crystal & symmetry & case & theory & remark & result \\
\hline
ZrTi2NiSi4 (zirconium titanium nickel silicide) & Pm & substitutional W on the Zr site, 1 of 4 replaced & r2SCAN & doubtful: the average over energy may be far from the value at the Fermi level itself, and can even change the other way & density of states within about 0.4 eV of the Fermi level 0.510 states/eV per atom \\
Mo5Si3 (pentamolybdenum trisilicide) & C2/c & - & r²SCAN+rVV10 & - & density of states within about 0.4 eV of the Fermi level 0.603 states/eV per atom \\
Sc6O5 & C2/m & - & r2SCAN & - & density of states within about 0.4 eV of the Fermi level 0.487 states/eV per atom \\
VMo3S3Se5 & P3m1 & - & rVV10 & - & density of states within about 0.4 eV of the Fermi level 0.246 states/eV per atom; spin polarisation near the Fermi level -23.49 %; largest spin moment on one atom 0.741 μB \\
ordered Ba0.5Sr0.5Au2 & P6/mmm & neutral Au vacancy, 24-atom supercell & PBEsol & - & density of states within about 0.4 eV of the Fermi level 0.346 states/eV per atom \\
intermetallic Pd3AgZn & C2/m & - & OFR2 & - & density of states within about 0.4 eV of the Fermi level 0.466 states/eV per atom \\
Hf5In & P4/mmm & Sc substituting for Hf (site 3 of 3), 1 in 20 & HISS & - & density of states within about 0.4 eV of the Fermi level 0.643 states/eV per atom \\
intermetallic Co2NiCu3Al6 & Cm & substitutional Zn on the Cu site (site 2 of 3), 1 of 9 replaced & BEEF-vdW & - & density of states within about 0.4 eV of the Fermi level 0.347 states/eV per atom; spin polarisation near the Fermi level -3.93 %; largest spin moment on one atom 0.234 μB \\
LaTiO3 (lanthanum titanium trioxide) & P-1 & - & MS0 & doubtful: the average over energy may be far from the value at the Fermi level itself, and can even change the other way & density of states within about 0.4 eV of the Fermi level 0.195 states/eV per atom \\
TiHfTaSe6 (titanium hafnium tantalum selenide) & P1 & neutral Ta vacancy, 36-atom supercell & rev-vdW-DF2 & - & density of states within about 0.4 eV of the Fermi level 0.285 states/eV per atom \\
HfRhGe (hafnium rhodium germanide) & P31m & substitutional Zn on the Ge site (next to 3 Hf and 6 Rh), 1 of 9 replaced & PBEsol & - & density of states within about 0.4 eV of the Fermi level 0.576 states/eV per atom \\
PtNi2Ga & I-4m2 & - & vdW-DF & - & density of states within about 0.4 eV of the Fermi level 1.173 states/eV per atom \\
Ge2MnTe4 & R-3m & - & r2SCAN & - & density of states within about 0.4 eV of the Fermi level 0.365 states/eV per atom; spin polarisation near the Fermi level 52.29 %; largest spin moment on one atom 4.003 μB \\
InB3P2As2 & Amm2 & neutral As vacancy, 72-atom supercell & GAM & - & density of states within about 0.4 eV of the Fermi level 0.140 states/eV per atom \\
intermetallic Fe2CoAl & F-43m & substitutional Ge on the Al site, 1 of 8 replaced & PBEsol & - & density of states within about 0.4 eV of the Fermi level 0.814 states/eV per atom; net spin moment of the cell 38.19 μB; largest spin moment on one atom 2.543 μB \\
WMnRu2 & Fm-3m & - & r2SCAN & - & density of states within about 0.4 eV of the Fermi level 0.352 states/eV per atom; spin polarisation near the Fermi level 32.85 %; largest spin moment on one atom 3.844 μB \\